First-principles data

| Compound | Case | Method | Remark | ΔE_seg for the lowest-energy segregation site, bulk W interstitial reference (negative = attractive) [eV] |
|---|---|---|---|---|
| C at the Σ19 (116)[1-10] symmetric tilt grain boundary in bcc W | one solute atom per 0.62 nm² | GGA-PBEsol | the same calculation in r2SCAN missed its lab check | -2.83 |